Computed values

[Boltzmann equation in r²SCAN+rVV10] Bi2TeS2 (R3m), temperature: 300: average lattice thermal conductivity at 300 K from the Boltzmann transport equation with r2SCAN = 1.74 W m-1 K-1, lattice thermal conductivity along the least conductive direction at 300 K (BTE, r2SCAN) = 0.88 W m-1 K-1, ratio of largest to smallest principal lattice thermal conductivity at 300 K from the phonon Boltzmann equation at the r²SCAN level = 2.48, mean ratio of phonon line width to phonon frequency at 300 K (DFT-BTE, r2SCAN) = 4.60 %, ratio of coherence conductivity κc to total lattice thermal conductivity κL at 300 K (BTE with the r2SCAN functional) = 9.98 %
[Boltzmann equation in r²SCAN+rVV10] W3MoTe2Se6 (R3m), temperature: 300: average lattice thermal conductivity at 300 K from the Boltzmann transport equation with r2SCAN = 18.74 W m-1 K-1, lattice thermal conductivity along the least conductive direction at 300 K (BTE, r2SCAN) = 2.04 W m-1 K-1, ratio of largest to smallest principal lattice thermal conductivity at 300 K from the phonon Boltzmann equation at the r²SCAN level = 13.28, mean ratio of phonon line width to phonon frequency at 300 K (DFT-BTE, r2SCAN) = 0.30 %, ratio of coherence conductivity κc to total lattice thermal conductivity κL at 300 K (BTE with the r2SCAN functional) = 0.00 %
[Boltzmann equation in r²SCAN] ZrSnO4 (Pmn21), temperature: 300, grain: 20: average lattice thermal conductivity at 300 K from the Boltzmann transport equation with r2SCAN = 22.86 W m-1 K-1, lattice thermal conductivity along the least conductive direction at 300 K (BTE, r2SCAN) = 18.88 W m-1 K-1, ratio of largest to smallest principal lattice thermal conductivity at 300 K from the phonon Boltzmann equation at the r²SCAN level = 1.54, mean ratio of phonon line width to phonon frequency at 300 K (DFT-BTE, r2SCAN) = 1.31 %, ratio of coherence conductivity κc to total lattice thermal conductivity κL at 300 K (BTE with the r2SCAN functional) = 2.64 %, r²SCAN κl,avg at T = 300 K and grain size d = 20 nm = 7.7 W m-1 K-1
[Boltzmann equation in r²SCAN+rVV10] CuSbTeSe (Pnma), temperature: 300: average lattice thermal conductivity at 300 K from the Boltzmann transport equation with r2SCAN = 1.02 W m-1 K-1, lattice thermal conductivity along the least conductive direction at 300 K (BTE, r2SCAN) = 0.51 W m-1 K-1, ratio of largest to smallest principal lattice thermal conductivity at 300 K from the phonon Boltzmann equation at the r²SCAN level = 3.40, mean ratio of phonon line width to phonon frequency at 300 K (DFT-BTE, r2SCAN) = 4.82 %, ratio of coherence conductivity κc to total lattice thermal conductivity κL at 300 K (BTE with the r2SCAN functional) = 13.86 %